Sn<sub>7</sub>Ge<sub>4</sub>Si (space group P3m1), neutral vacant Ge site (VGe) (site 3 of 4), 36-atom cell by MGGAC => density of electronic states g(E) within roughly 0.4 eV on either side of the Fermi level 0.178 states/eV per atom
Rh-Pd-Cu-Al compound RhPdCuAl (space group F-43m), neutral vacant Rh site (VRh), 32-atom cell by PBEsol => density of electronic states g(E) within roughly 0.4 eV on either side of the Fermi level 0.325 states/eV per atom
iridium pernitride (space group P2<sub>1</sub>/c), B dopant on a N site (BN) (site 1 of 2), 1 in 24 by PBEsol => substitution energy E<sub>sub</sub> 0.38 eV
Ru-Zn-Al compound Ru<sub>2</sub>ZnAl<sub>3</sub> (space group P4/mmm) by PBEsol => density of electronic states g(E) within roughly 0.2 eV on either side of the Fermi level 0.275 states/eV per atom, G<sub>H</sub> 95.86 GPa, E<sub>VRH</sub> 241.9 GPa, C11 275.5 GPa, C12 120.0 GPa, C13 114.0 GPa
ordered TiIn<sub>0.5</sub>Ga<sub>0.5</sub>(110) (space group P4/mmm), 4.1 Å film by r2SCAN-L => density of electronic states g(E) within roughly 0.2 eV on either side of the Fermi level 2.202 states/eV per atom
Cs2AgF5 (space group P4/mmm), neutral F vacancy (5-fold site), 32-atom cell, from the pure elements by vdW-DF2 (remark: doubtful: it includes the strain energy of another functional's geometry) => defect formation enthalpy ΔH<sub>f</sub> 1.46 eV
Al<sub>2</sub>Mg<sub>2</sub>Se<sub>3</sub>Te<sub>2</sub> (space group P-3m1), isolated sheet, 2 layers by GAM => CBM effective mass 0.28 m0
H2MnAsO5 (space group C2/c), neutral Li interstitial, 36-atom cell by CAM-B3LYP (remark: not the ground state) => theoretical energy gap between occupied and unoccupied states 3.426 eV, net magnetic moment of the simulation cell (spin only) 17 μB, largest atomic spin magnetic moment 4.209 μB
zinc antimonide (ZnSb<sub>2</sub>) (space group P2<sub>1</sub>/c) by HSEsol+SOC => theoretical smallest valence-to-conduction band gap at the same k-point 0.738 eV
TlHSnF<sub>6</sub> (space group P1), neutral vacant Tl site (VTl), 36-atom cell, from the pure elements by r2SCAN (remark: doubtful: it includes the strain energy of another functional's geometry) => defect formation enthalpy ΔH<sub>f</sub> 4.08 eV
Ag1 Sc1 Se4 Ti1 (space group Imma, #74) by PET-OMAD-S (machine-learned potential) => V/N 23.0 Å³/atom
niobium vanadium sulfide (NbV<sub>3</sub>S<sub>12</sub>) (space group P1) by r2SCAN+D3(BJ) (remark: doubtful: it includes the strain energy of another functional's geometry) => energy of mixing ΔE<sub>mix</sub> (reference states: NbS<sub>3</sub> and VS<sub>3</sub>, both in space group P-1) 16.64 meV atom⁻¹
Sc-Cu-Ag compound ScCu<sub>3</sub>Ag<sub>2</sub> (space group R3m) by MS-PBEl (remark: doubtful: it includes the strain energy of another functional's geometry) => enthalpy of formation -0.18 eV/atom
Ca-Mg-In compound CaMgIn (space group P4/nmm) by PBEsol => density of electronic states g(E) within roughly 0.4 eV on either side of the Fermi level 0.513 states/eV per atom
Hf-Ta-W compound HfTa<sub>5</sub>W<sub>6</sub> (space group C2/m), neutral Ta antisite on the W site (TaW) (14-fold site), 24-atom cell, from the pure elements by r2SCAN+SOC (remark: doubtful: it includes the strain energy of another functional's geometry) => defect formation enthalpy ΔH<sub>f</sub> 0.18 eV
gallium antimonide (space group R-3m), neutral vacant Ga site (VGa), 28-atom cell, Ga-rich by HSE06 (remark: doubtful: it includes the strain energy of another functional's geometry) => defect formation enthalpy ΔH<sub>f</sub> 2.13 eV